BiSb3Se4Te2 (Cm)
functional: r²SCAN+D3(BJ)-ATM
hole mass (harmonic mean over directions): 0.580 m_e